| crystal | case | theory | I-In bond distance [angstrom] |
|---|---|---|---|
| gaseous indium triiodide (InI3) | I atom (bonded to In; one of 3 alike), isolated molecule | r²SCAN+rVV10 | 2.64 |